Q: What does HSE give for RbHg4P2Bi (space group R-3m)?
A: The electronic density of states near the Fermi level (within about 0.2 eV) is 0.149 states/eV per atom.